DFT results

Within r2SCAN meta-GGA, KLaHf2O6 in Amm2, orthorhombic is found to have a hole eff. mass (directional harmonic avg.) of 1.369 m_e.
A 2D slab of ScSbSe3 was studied in DFT (PBEsol), where its hole eff. mass (directional harmonic avg.) equals 0.388 m_e.
Within DFT (PBE), ordered Ba0.8Ca0.2O in I4/mmm, tetragonal (+0.8% (100) biaxial strain) is found to have a hole eff. mass (directional harmonic avg.) of 1.098 m_e, a strain energy per atom of 0.844 meV per atom and an average in-plane stress (σ_xx + σ_yy)/2 (tensile > 0) of 0.926 GPa.
cubic Li3Bi in Fm-3m (-2.25% uniaxial strain along [111]) was studied in LDA (VWN), where its hole eff. mass (directional harmonic avg.) equals 0.188 m_e.
ScGe2SbTe5 in P3m1, trigonal (under +3% shear between [1-100] and [0001]) was studied in rVV10, where its hole eff. mass (directional harmonic avg.) equals 0.165 m_e, its strain energy per atom equals 2.240 meV per atom and its stress in shear equals 0.744 GPa.
Within DFT (PBE), ScPb2NbO6 in Pmm2, orthorhombic (-3% (010) biaxial strain) is found to have a hole eff. mass (directional harmonic avg.) of 0.518 m_e, a strain energy per atom of 14.05 meV per atom and an average in-plane stress (σ_xx + σ_yy)/2 (tensile > 0) of -5.567 GPa.
Within PBEsol+U, TiSiO4 in P-3m1 (on the lattice of GeSiO4) (remark: doubtful) is found to have a hole eff. mass (directional harmonic avg.) of 1.201 m_e.
Sn2SiGeO8 in Cmmm (at 2 GPa) was studied in DFT-LDA, where its hole eff. mass (directional harmonic avg.) equals 1.385 m_e.